initially clean buckled-dimer Si(100)-p(2×2) with 13.5 F atoms added per nm², one impact of a neutral 25 eV Kr atom, incident along the surface normal, on a trajectory passing 0.72 Å from the F atom 1.0 Å above the top and 1.81 Å from the Si atom 0.2 Å below the top, substrate at 0 K by r²SCAN molecular dynamics (remark: the total energy wasn't well conserved; one trajectory, not a mean) → final kinetic energy of the remaining atoms after 700 fs 4.05 eV, potential-energy increase ΔEp in the final frame, at 700 fs 6.97 eV, dissipated energy E_diss from damping that mimics the surrounding solid (end of run, 700 fs) 12.42 eV